Calculated properties

| crystal | case | method | remark | core-level Zr 3d5/2 binding-energy shift (relative to Zr bonded to 4 N in gaseous Zr(NEtMe)4) [eV] |
|---|---|---|---|---|
| hydroxyl-covered monoclinic ZrO2(-111) with a bridging OH density of 4.5 × 10¹⁴ cm⁻² | Zr atom (bonded to 4 N, and to 2 O of the surface) of intact adsorbed Zr(NEtMe)4, coverage 0.75 per nm² | HSE06 ΔSCF on r2SCAN+rVV10 geometries | not checked against measurements; a bond of the surface opens; less sure for a transition metal in a compound | 0.59 |